{"compound": "single Ta adatom on Ti(0001) with both in-plane lattice constants reduced by 1.5%", "method": "transition-state theory on r²SCAN+rVV10 with PBEsol's prefactor", "remark": "not checked against measurements; functionals disagree on its spin; only a scale, as the barrier is under 3 kT", "single-path hopping rate in the most favourable direction at 25 °C [s⁻¹]": 6.1e+11, "single-path hopping rate in the most favourable direction at 100 °C [s⁻¹]": 7.2e+11, "single-path hopping rate in the most favourable direction at 250 °C [s⁻¹]": 8.8e+11, "single-path hopping rate in the most favourable direction at 400 °C [s⁻¹]": 9.8e+11}
{"compound": "Al monomer on Mo(211)", "method": "transition-state theory on RPBE with r²SCAN+rVV10's prefactor", "remark": "the same calculation in r2SCAN+rVV10 missed its lab check on barriers", "single-path hopping rate in the most favourable direction at 25 °C [s⁻¹]": 760000, "single-path hopping rate in the most favourable direction at 100 °C [s⁻¹]": 1.7e+07, "single-path hopping rate in the most favourable direction at 250 °C [s⁻¹]": 6.1e+08, "single-path hopping rate in the most favourable direction at 400 °C [s⁻¹]": 4.4e+09}